nickel disilicide/InGaP2 (110) stack by r2SCAN => interface energy 0.83 J/m²